{"compound": "dissociation of adsorbed CH3OH into adsorbed CH2OH and H on (CH3)3CN-precovered Mo(321) (3.0 (CH3)3CN per nm²)", "system": "simulation cell of 1.67 nm² in the surface plane", "method": "r²SCAN+rVV10//rev-vdW-DF2", "remark": "not checked against measurements; the layer has a lower arrangement that the search missed; the search may have missed a lower arrangement of the layer", "energy change of the surface reaction, each species adsorbed on its own [eV]": -0.91}
{"compound": "(-111)-oriented monoclinic ZrO2 after surface hydroxylation (4.5 × 10¹⁴ OH/cm² in bridging sites)", "system": "surface O atom (bonded to H and Zr, and to Ta of the adsorbate; donating an H bond to O; 0.9 Å above the adsorbate-free surface's top heavy atom) beside reacted Ta(NMe2)5 (turned into C10H31N5Ta (with H from the slab, on O)), surface coverage 0.75 nm⁻²", "method": "PBEsol ΔSCF on r²SCAN+rVV10 geometries", "remark": "its lab check passed, but had no case like this; other products may be lower", "binding energy Eb of the oxygen 1s level with respect to the vacuum level of the surface without adsorbates (calibrated to one measured line) [eV]": 535.74, "ΔBE(O 1s) vs. the substrate peak [eV]": 0.91}
{"compound": "reaction TiCpCl3* → TiCpCl2* + Cl* on Al-terminated Al3Ti(110) precovered with 7.1 CH3 per nm²", "system": "simulation cell of 1.4 nm² in the surface plane", "method": "optB88-vdW//rev-vdW-DF2", "remark": "the same calculation in rev-vdW-DF2 missed its lab check on clean surfaces' barriers; the layer has a lower arrangement that the search missed; the saddle has no imaginary mode on a rigid slab; the program warned about an electronic state; the search may have missed a lower arrangement of the layer; the layer is metastable", "transition-state energy referenced to the vapor-phase reactant [eV]": 0.37}
{"compound": "melt-quenched amorphous InGaZnO4 (quench rate 3 K/ps)", "system": "O atom (bonded to 2 Ga and 1 Zn; 2.94 Å from the defect) at an O vacancy holding one H (charge +1; as H on metal; the missing O was bonded to 1 In, 1 Ga and 1 Zn; nearest metals Zn at 1.8 Å, In at 2.0 Å, Ga at 2.5 Å, Ga at 3.3 Å and In at 3.7 Å)", "method": "LAK on r²SCAN geometries", "remark": "such values missed their lab check; a learned potential made the glass", "¹⁷O quadrupolar coupling constant C_Q [MHz]": -4.44}
{"compound": "quartz (SiO2)", "space_group": "P3221, No. 154", "system": "copper–aluminum defect pair (Cu_i–Al_Si), charge state 0", "method": "DFT-r2SCAN", "remark": "such values missed their lab check", "O 1s binding energy shift relative to defect-free bulk in the initial-state approximation (single atom 3.3 Å from the defect centre) [eV]": 1.25, "O 1s binding energy shift relative to defect-free bulk in the initial-state approximation (single atom 3.4 Å from the defect centre) [eV]": 0.58, "Si 2p binding energy shift relative to defect-free bulk in the initial-state approximation (single atom 3.5 Å from the defect centre) [eV]": -0.54, "O 1s binding energy shift relative to defect-free bulk in the initial-state approximation (single atom 3.5 Å from the defect centre) [eV]": 0.06, "O 1s binding energy shift relative to defect-free bulk in the initial-state approximation (single atom 3.7 Å from the defect centre) [eV]": 0.28, "Si 2p binding energy shift relative to defect-free bulk in the initial-state approximation (single atom 3.8 Å from the defect centre) [eV]": -0.59}
{"compound": "Pt(111)-mediated conversion of the BOC(CH3)(CHC(CH3)(O)) adsorbate to acetylacetonate and B adspecies", "system": "acac: acetylacetonate", "method": "harmonic transition-state theory on r²SCAN+rVV10//rev-vdW-DF2", "remark": "the same calculation in rev-vdW-DF2 missed its lab check on barriers", "200 °C forward rate constant, log10(k/s⁻¹)": -4.5, "300 °C forward rate constant, log10(k/s⁻¹)": -1.2, "400 °C forward rate constant, log10(k/s⁻¹)": 1.0, "lg(k_rev/s⁻¹) at 300 °C, site-normalised, unit coverages": 10.3}
{"compound": "amorphous In-Ga-Zn oxide (In:Ga:Zn = 3:1:2)", "system": "Ga atom (bonded to 4 O; to 5 O without the defect; 2.37 Å from the defect) at an O vacancy (charge +2; the missing O was bonded to 1 In, 2 Ga and 1 Zn; nearest metals Zn at 2.2 Å, Ga at 2.3 Å, Ga at 2.4 Å, In at 2.5 Å and Zn at 3.4 Å)", "method": "HSE06 on r²SCAN geometries", "remark": "such values missed their lab check; a learned potential made the glass", "⁷¹Ga quadrupole coupling constant (C_Q) [MHz]": -19.5}
{"compound": "Ga-Zn-O in the amorphous phase (Ga:Zn at. ratio 2:1)", "system": "Ga atom (bonded to 4 O; 3.57 Å from the defect) at an O vacancy holding two H (charge +2; as one H on metal and a hydroxyl; the missing O was bonded to 2 Ga and 2 Zn; nearest metals Ga at 1.7 Å, Ga at 2.3 Å, Zn at 2.4 Å, Zn at 2.5 Å and Ga at 3.5 Å)", "method": "LAK on r²SCAN geometries", "remark": "such values missed their lab check; a learned potential made the glass", "⁷¹Ga quadrupole coupling constant (C_Q) [MHz]": -19.5}